Crystal; Space group; Functional; Formation energy [eV/atom]
Hf3Rh2C2; I4/mmm; r2SCAN; -0.97
tetragonal NiCu5In2; P4/mmm, #123; r2SCAN; 0.00
monoclinic La2Ru2CP2; C2/m, #12; r2SCAN; -1.02
tetragonal Li2BeI4; I-42m, #121; r2SCAN+rVV10; -1.05
monoclinic Y4N2Te2Se; C2/m, #12; r2SCAN; -1.87
monoclinic Tb5Mn2O12; C2/m, #12; r2SCAN+U; -3.25
ScMgNiPt; F-43m; r2SCAN; -0.75
Mg2Al2Te2S3; P-3m1; r2SCAN+rVV10; -1.16